DFT results

We ran r2SCAN with HSE06 band edges on As_Ga in corundum-type Ga2O3 (remark: a further charge may be stable) and found that its highest thermodynamically stable charge state is 2 e and its lowest stable charge state is 0.00 e.

When the pre-abstraction complex for AlH(CH3)2 + H → Al(CH3)2 + H2 (gas phase) (doublet state) is calculated with r2SCAN-D4//ωB97X-D3(BJ) (remark: not checked against measurements), the H(298 K) − ΣH(free reactants, 298 K) is -61.7 kJ mol⁻¹.

We ran HSE06 hybrid DFT on a vacancy of Zr in monoclinic ZrO2 [P21/c] (net spin 0 μB at charge 0 and 1 μB at charge -1) (remark: a lower electronic state was found; one vibration describes it poorly; the host also self-traps holes; from an extrapolated curve; such barriers missed their lab check, and real ones can be far lower) and found that its Marcus-theory energy barrier to hole capture, initial charge -1 is 0.12 eV.

We ran r2SCAN+rVV10 with HSE06 band edges on Cu_Mo in molybdenite (MoS2) [P6_3/mmc] (remark: such peaks were too low in GaN; this method missed its lab check on levels) and found that its PL peak position for radiative electron capture by the 0 charge state is 0.91 eV.

When the transition state of the gas-phase oxygen transfer Ir(acac)(CO)2 + N2O → IrO(acac)(CO)2 + N2 (singlet path, step 1 of 2; acac: acetylacetonate) is calculated with ωB97X-D3(BJ), the imaginary frequency ν‡ (absolute value) is 739 cm⁻¹, the Ir–N distance for the extra bond between the two reactants is 3.70 Å, the Mayer bond order of the additional Ir–N bond between the two reactants is 0.13 and the overall charge on the first reactant's atoms by Hirshfeld (stockholder) partitioning is 0.23 e.

We ran HSE06 hybrid DFT on N_i in wurtzite GaN (charge +1, spin 1, about Cs symmetry, nucleus: Ga with 4 N at 1.90 to 1.96 Å, 1.96 Å from the atom with the most spin) and found that its e²qQ/h for ⁶⁹Ga is 44.2 MHz, its electric field gradient asymmetry parameter is 0.26, its net spin within the atom's Voronoi cell is 0.033 electrons, its atomic s spin population ρs (PAW sphere) is 0.006 electrons, its PAW-sphere p spin population of the atom is 0.026 electrons and its d-projected spin magnetization within the atom's PAW sphere is 0.012 electrons.

We ran rev-vdW-DF2 on MoO2Br2* dissociation to MoOBr2* + O* on Br/Mo(110) with 5.3 Br atoms/nm² (surface cell area 1.12 nm²) (remark: this method missed its lab check on clean surfaces' barriers; the saddle has no imaginary mode on a rigid slab; the layer rearranges into a higher form than its reference, and a lower one may exist) and found that its ETS relative to the gas-phase reactant is -3.43 eV and its ΔETS relative to the clean surface (gas-phase reference for both) is 1.65 eV.

We ran r2SCAN+rVV10 on the reaction O-HfCl3* + H2O2 → O-HfCl2(OOH)* + HCl (co-reactant's ligand exchange; following O-H* + HfCl4 → O-HfCl3* + HCl; the grafted Hf is bonded to one O and one OH of the surface) on SiO2(101) surface (α-cristobalite) bearing 4.9 OH/nm² as single silanols (1.63 nm² surface cell) (remark: this method missed its lab check on barriers) and found that its activation energy from the adsorbed state is 0.89 eV, its ETS relative to separated reactants is -0.14 eV, its backward barrier from the adsorbed products is 0.04 eV and its overall kinetic barrier for reaction and desorption (largest cumulative climb between any state and a later one) is 1.02 eV.

When F_O in amorphous In-Ga-Zn-O (In:Ga:Zn = 2:1:1) (O site, originally CN = 4 with r(O–In) = 2.10, 2.17, 2.19, 2.38 Å) is calculated with DD-PBE0 (remark: a learned potential made the glass; not checked against measurements; one site in one model), the reaction energy Er for occupying the vacant O site from ½F2 (charge state going from 0 to +1, electron chemical potential at the CBM, negative if downhill) is -3.93 eV and the reaction energy Er for occupying the vacant O site from ½F2 (charge state going from +2 to +1, electron chemical potential at the CBM, negative if downhill) is -5.40 eV.

When dissociative electron ionisation of an isolated GeHBr2 molecule giving neutral GeBr2, H⁺ and 2 outgoing electrons is calculated with PBE0-D3(BJ)//ωB97X-D3(BJ) (remark: not checked against measurements), the thermodynamic energy threshold E_thr at 0 K is 14.99 eV.

We ran ωB97X-D3(BJ) on gaseous Ti(NHMe)(OMe)3⁻ (doublet, anion of: trimethoxo(methylamido)titanium) and found that its energy of zero-point vibrations is 4.752 eV.

When gaseous BCl(NEt2)⁻ (singlet, anion of: chloro(diethylamido)boron) is calculated with ωB97X-D3(BJ), the Hirshfeld charge of the boron atom is -0.35 e, the Hirshfeld charge of the chlorine atom is -0.33 e and the stockholder (Hirshfeld) charge of the diethylamido ligand is -0.32 e.

We ran PBE0-D3(BJ)//ωB97X-D3(BJ) on gaseous Fe(CO)3(SMe2) (name: tricarbonyl(dimethyl sulfide)iron) (remark: not checked against measurements; a ground state's spin is unsure) and found that its vertical ionization potential is 7.03 eV, its ionization energy (adiabatic) is 6.53 eV, its vertical electron affinity (VEA) is 0.69 eV and its EA_ad is 1.24 eV.

When single Rh atom on suspended h-BN monolayer containing one Stone-Wales (5-7-7-5) defect (at the top of the penetration barrier) is calculated with r2SCAN+rVV10 (remark: the atom heals the defect), the atom height above the monolayer mid-plane is 2.22 Å, the Bader charge of Rh is 0.21 e, the atomic moment of rhodium by Hirshfeld analysis is 0.84 μ_B, the spin moment of the whole cell (N↑ − N↓) is 1 μ_B, the minimum Rh–N separation is 1.92 Å and the ΔE_def(sheet) is 0.76 eV.

We ran PBEsol on HSE06 geometries on the model's 5 Si atoms bonded to two Si, one Ge and one O in the Si0.25Ge0.75 in a stack of SiO2 on relaxed Si0.25Ge0.75(001) (remark: atoms' shifts narrowly missed their lab check; one small model of the interface; the alloy is an ordered stand-in; the frozen core made Si's shifts 12% too large in test molecules) and found that its average initial-state binding-energy shift ΔEB of the Si 2p level from its mean in the interior of the Si0.25Ge0.75 is 0.38 eV, its lowest initial-state contribution to the silicon 2p chemical shift from the mean peak position inside the Si0.25Ge0.75 is 0.32 eV and its maximum silicon 2p binding-energy shift neglecting final-state relaxation, relative to the Si0.25Ge0.75-interior mean is 0.52 eV.

We ran ωB97M-V/SMD//B3LYP-D4 with no outer waters on [V(H2O)6]²⁺(aq) (oct., spin mult. 4) and found that its Wiberg bond index for V–O(aqua) is 0.25.